bare cubic TaN(100), distorted, reaction Ta(NMe2)5 → Ta(NMe2)4* + NMe2* (Ta(NMe2)5 = pentakis(dimethylamido)tantalum) at a full inhibitor layer of bis(dimethylamino)dimethylsilane (bound by SiMe2(NMe2)2 → SiC4H12N* + C2H6N*; 1.3 per nm²), 1.54 nm² cell by rev-vdW-DF2//r²SCAN+rVV10 (remark: not checked against measurements; from a constrained structure, not a true saddle; its electronic state is in doubt; the ideal slab's distortion is peculiar to this cell) → ETS relative to the separated reactants 0.77 eV, Ea from the adsorbed state 1.53 eV, shift of the transition-state energy by the inhibitor, inhibited less uninhibited surface, each at its best site 2.79 eV
clean ruthenium (0001) surface, reaction HfCp2Me2 → C12H15Hf* + H* (by C-H scission; HfCp2Me2 = bis(cyclopentadienyl)dimethylhafnium) at a full inhibitor layer of (dimethylamino)trimethylsilane (bound by SiMe3(NMe2) → SiC5H14N* + ½ H2; 1.9 per nm²), surface cell area 1.57 nm² by optB88-vdW//r²SCAN+rVV10 (remark: not checked against measurements; the inhibitors move aside, over an unknown barrier) → ETS relative to the separated reactants -0.01 eV, Ea from the adsorbed state 0.74 eV, shift of the transition-state energy by the inhibitor, inhibited less uninhibited surface, each at its best site 0.95 eV, ΔE_rxn (separated reactants → adsorbed products) -0.81 eV
clean copper (111) surface, reaction Ru(chd)(CO)3 → Ru(CO)3* + chd* (Ru(chd)(CO)3 = tricarbonyl(1,3-cyclohexadiene)ruthenium) at a full inhibitor layer of acetylacetone (enol) (bound by Hacac → C5H7O2* + ½ H2; 2.7 per nm²), less one molecule per cell,, surface cell area 1.48 nm² by r²SCAN+rVV10 (remark: not checked against measurements; a higher saddle may lie on the way; the inhibitors move aside, over an unknown barrier) → ETS relative to the separated reactants -0.82 eV, Ea from the adsorbed state 0.48 eV, shift of the transition-state energy by the inhibitor, inhibited less uninhibited surface, each at its best site 0.26 eV
amorphous HfO2 with 6.7 OH per nm², reaction O-H* + HfCpCl3 → O-HfCl3* + CpH (HfCpCl3 = trichloro(cyclopentadienyl)hafnium) at a full inhibitor layer of aniline (bound by aniline + OH* → C6H6N* + H2O; 4.2 per nm²), less one molecule per cell,, 1.19 nm² cell by HSE06-D3(BJ)//r²SCAN+rVV10 (remark: not checked against measurements; one patch of a glass that a learned potential made) → ETS relative to the separated reactants 0.60 eV, Ea from the adsorbed state 1.53 eV, shift of the transition-state energy by the inhibitor, inhibited less uninhibited surface, each at its best site 1.91 eV, ΔE_rxn (separated reactants → adsorbed products) 0.03 eV, overall energy change of reaction from isolated reactants to isolated products 0.40 eV